Calculated properties

| compound | symmetry | case | functional | remark | result |
|---|---|---|---|---|---|
| trigonal Sn7Ge3PbSi | P3m1, #156 | at 4.5 GPa | LDA | - | N(E) within ~0.4 eV of E_F 0.065 states/eV per atom |
| orthorhombic W-Ta compound W3Ta | Pmm2, #25 | - | r²SCAN | - | intrinsic resistivity at 300 K 43 μΩ-cm |
| orthorhombic Mg2CdZnTe4 (magnesium cadmium zinc telluride) | Amm2, #38 | - | r2SCAN+D3(BJ) | - | electron band mass 0.17 m₀ |
| tetragonal Ba-Sr-Ga-Al compound BaSrGa2Al2 | P4mm, #99 | - | SevenNet-0 (machine-learned potential) | without LO-TO splitting | highest optical phonon frequency at Γ 199 cm^-1 |